- Mg2B24C [P-4n2]: r2SCAN largest longitudinal e 0.69 C/m², largest longitudinal d 1.7 pC/N, largest shear d 3.2 pC/N, size of hydrostatic d 0.0 pC/N, largest longitudinal g 18.2 mV m/N, largest thickness coupling k2 1.1 %
- Sr2BiIn3O8 [R3m]: r2SCAN largest longitudinal e 0.80 C/m², largest longitudinal d 8.1 pC/N, largest shear d 15.7 pC/N, size of hydrostatic d 4.7 pC/N, largest longitudinal g 79.8 mV m/N, largest thickness coupling k2 5.2 %
- In2VO5 [Pna21]: PBEsol+U largest longitudinal e 0.19 C/m², largest longitudinal d 0.5 pC/N, largest shear d 2.1 pC/N, size of hydrostatic d 1.3 pC/N, largest longitudinal g 2.6 mV m/N, largest thickness coupling k2 0.1 %
- Y3MgAlS7 [P63]: r2SCAN largest longitudinal e 0.97 C/m², largest longitudinal d 9.8 pC/N, largest shear d 8.6 pC/N, size of hydrostatic d 7.3 pC/N, largest longitudinal g 70.7 mV m/N, largest thickness coupling k2 6.2 %
- CuZn2WO6 [P1]: r2SCAN and HSE06 largest longitudinal e 2.19 C/m², largest longitudinal d 20.7 pC/N, largest shear d 56.8 pC/N, size of hydrostatic d 28.9 pC/N, largest longitudinal g 57.6 mV m/N, largest thickness coupling k2 4.4 %
- CuIn5Se4S4 [P-42m]: r2SCAN+rVV10 and r2SCAN largest longitudinal e 0.37 C/m², largest longitudinal d 6.9 pC/N, largest shear d 14.1 pC/N, size of hydrostatic d 0.0 pC/N, largest longitudinal g 64.7 mV m/N, largest thickness coupling k2 1.7 %
- ordered Ba1.5Sr0.5MgSi2O7 [Cm]: r2SCAN largest longitudinal e 0.12 C/m², largest longitudinal d 0.9 pC/N, largest shear d 2.8 pC/N, size of hydrostatic d 0.8 pC/N, largest longitudinal g 13.3 mV m/N, largest thickness coupling k2 0.2 %
- CuC6N2H4SCl [Ima2]: r2SCAN+rVV10 and r2SCAN largest longitudinal e 0.23 C/m², size of hydrostatic d 7.9 pC/N, largest thickness coupling k2 4.7 %, largest clamped film e31f 0.15 C/m², largest harvesting figure 0.54 GPa
- Na2CdGe2S6 [Cc]: r2SCAN largest longitudinal e 0.37 C/m², largest longitudinal d 16.6 pC/N, largest shear d 28.0 pC/N, size of hydrostatic d 3.8 pC/N, largest longitudinal g 196 mV m/N, largest thickness coupling k2 4.0 %
- CaMg3(CO3)4 [R32]: r2SCAN largest longitudinal e 0.41 C/m², largest longitudinal d 4.9 pC/N, largest shear d 12.2 pC/N, size of hydrostatic d 0.0 pC/N, largest longitudinal g 66.3 mV m/N, largest thickness coupling k2 1.1 %
- La3Si2O7Cl3 [P2_1]: r2SCAN largest longitudinal e 0.66 C/m², largest longitudinal d 4.8 pC/N, largest shear d 8.3 pC/N, size of hydrostatic d 5.5 pC/N, largest longitudinal g 37.4 mV m/N, largest thickness coupling k2 2.4 %
- Cu2GeS3 [Cmc21]: r2SCAN largest longitudinal e 0.17 C/m², largest longitudinal d 1.0 pC/N, largest shear d 3.7 pC/N, size of hydrostatic d 1.6 pC/N, largest longitudinal g 8.9 mV m/N, largest thickness coupling k2 0.1 %
- Au3NbTe2Se2 [Cmm2]: r2SCAN+rVV10 and r2SCAN largest longitudinal e 0.20 C/m², largest longitudinal d 5.8 pC/N, largest shear d 11.7 pC/N, size of hydrostatic d 0.7 pC/N, largest longitudinal g 65.4 mV m/N, largest thickness coupling k2 0.8 %
- BaLa2S4 [I-42d]: r2SCAN+rVV10 and r2SCAN largest longitudinal e 0.38 C/m², largest longitudinal d 6.5 pC/N, largest shear d 11.5 pC/N, size of hydrostatic d 0.0 pC/N, largest longitudinal g 36.1 mV m/N, largest thickness coupling k2 0.8 %
- ZnAlAsSe [R3m]: r2SCAN largest longitudinal e 0.12 C/m², largest longitudinal d 1.0 pC/N, largest shear d 1.5 pC/N, size of hydrostatic d 1.3 pC/N, largest longitudinal g 10.9 mV m/N, largest thickness coupling k2 0.1 %
- Cu2BeGeTe4 [I-4]: r2SCAN+rVV10 and r2SCAN largest longitudinal e 0.11 C/m², largest longitudinal d 1.4 pC/N, largest shear d 2.8 pC/N, size of hydrostatic d 0.0 pC/N, largest longitudinal g 10.0 mV m/N, largest thickness coupling k2 0.1 %
- BaFe2(PO4)2 [P1]: r2SCAN+U and HSE06 largest longitudinal e 0.30 C/m², largest longitudinal d 3.9 pC/N, largest shear d 9.4 pC/N, size of hydrostatic d 0.6 pC/N, largest longitudinal g 42.3 mV m/N, largest thickness coupling k2 0.6 %
- AuAsTe [Pca2_1]: r2SCAN+rVV10 and r2SCAN largest longitudinal e 0.21 C/m², largest longitudinal d 2.8 pC/N, largest shear d 5.0 pC/N, size of hydrostatic d 1.2 pC/N, largest longitudinal g 12.6 mV m/N, largest thickness coupling k2 0.2 %
- monoclinic Cu2SiS3: r2SCAN largest longitudinal e 0.17 C/m², largest longitudinal d 1.4 pC/N, largest shear d 2.0 pC/N, size of hydrostatic d 0.8 pC/N, largest longitudinal g 16.9 mV m/N, largest thickness coupling k2 0.2 %
- Ag3NbTe2S2 [Cmm2]: r2SCAN+rVV10 and r2SCAN largest longitudinal e 0.11 C/m², largest longitudinal d 5.6 pC/N, largest shear d 12.3 pC/N, size of hydrostatic d 1.7 pC/N, largest longitudinal g 97.5 mV m/N, largest thickness coupling k2 0.6 %
- Ga7AlP8 [F-43m]: r2SCAN largest longitudinal e 0.14 C/m², largest longitudinal d 1.0 pC/N, largest shear d 1.7 pC/N, size of hydrostatic d 0.0 pC/N, largest longitudinal g 10.0 mV m/N, largest thickness coupling k2 0.1 %
- BaGaGeH [P3m1]: r2SCAN largest longitudinal e 0.20 C/m², largest longitudinal d 5.3 pC/N, largest shear d 6.8 pC/N, size of hydrostatic d 2.2 pC/N, largest longitudinal g 30.6 mV m/N, largest thickness coupling k2 0.3 %
- ordered Sr0.5Ca0.5ZnF4 [I-4]: r2SCAN largest longitudinal e 0.17 C/m², largest longitudinal d 3.6 pC/N, largest shear d 8.1 pC/N, size of hydrostatic d 0.0 pC/N, largest longitudinal g 34.8 mV m/N, largest thickness coupling k2 0.3 %
- Hf2TiPt4Sb4 [I-42m]: r2SCAN largest longitudinal e 0.07 C/m², largest longitudinal d 0.6 pC/N, largest shear d 1.4 pC/N, size of hydrostatic d 0.0 pC/N, largest longitudinal g 3.5 mV m/N, largest thickness coupling k2 0.0 %
- ZnBeTe2 [Cm]: r2SCAN+rVV10 and r2SCAN largest longitudinal e 0.20 C/m², largest longitudinal d 2.0 pC/N, largest shear d 2.6 pC/N, size of hydrostatic d 0.7 pC/N, largest longitudinal g 23.7 mV m/N, largest thickness coupling k2 0.4 %
- CdGaSbSe [R3m]: r2SCAN+rVV10 and r2SCAN largest longitudinal e 0.08 C/m², largest longitudinal d 0.8 pC/N, largest shear d 0.8 pC/N, size of hydrostatic d 0.7 pC/N, largest longitudinal g 7.2 mV m/N, largest thickness coupling k2 0.1 %
- zinc-blende MnTe: r2SCAN+rVV10 and PBEsol+U largest longitudinal e 0.03 C/m², largest longitudinal d 1.1 pC/N, largest shear d 1.9 pC/N, size of hydrostatic d 0.0 pC/N, largest longitudinal g 14.1 mV m/N, largest thickness coupling k2 0.0 %
- ordered Cu3Ta0.5Nb0.5Te4 [P-4m2]: r2SCAN+rVV10 and r2SCAN largest longitudinal e 0.11 C/m², largest longitudinal d 2.2 pC/N, largest shear d 3.8 pC/N, size of hydrostatic d 0.0 pC/N, largest longitudinal g 25.8 mV m/N, largest thickness coupling k2 0.2 %
- FeP3O9 [Cc]: r2SCAN+U and HSE06 largest longitudinal e 0.05 C/m², largest longitudinal d 0.5 pC/N, largest shear d 0.7 pC/N, size of hydrostatic d 0.4 pC/N, largest longitudinal g 8.0 mV m/N, largest thickness coupling k2 0.0 %
- Sr2InTiS5 [Cmc2_1]: r2SCAN and HSE06 largest longitudinal e 0.69 C/m², largest longitudinal d 9.5 pC/N, largest shear d 7.6 pC/N, size of hydrostatic d 8.5 pC/N, largest longitudinal g 72.2 mV m/N, largest thickness coupling k2 4.8 %
- Se [C222_1]: r2SCAN+rVV10 and r2SCAN largest longitudinal e 0.24 C/m², largest longitudinal d 24.4 pC/N, size of hydrostatic d 0.0 pC/N, largest longitudinal g 304 mV m/N, largest thickness coupling k2 3.3 %, largest shear thickness coupling k2 12.0 %
- Cu3GaAl2Se6 [C2]: r2SCAN largest longitudinal e 0.04 C/m², largest longitudinal d 0.4 pC/N, largest shear d 0.9 pC/N, size of hydrostatic d 0.0 pC/N, largest longitudinal g 5.1 mV m/N, largest thickness coupling k2 0.0 %